Simulation summary

PBEsol ΔSCF on r2SCAN geometries predicts that As on Hf's site in monoclinic HfO2 (space group P21/c) (charge -1, atom: O with 1 As at 1.87 Å and 2 Hf at 2.11 to 2.12 Å, 1.9 Å from the defect) (remark: such values missed their lab check) has an O 1s core-level shift relative to the same site in the perfect crystal of 0.35 eV and an O 1s core-level binding energy shift relative to the average over O sites in the perfect crystal of 0.11 eV.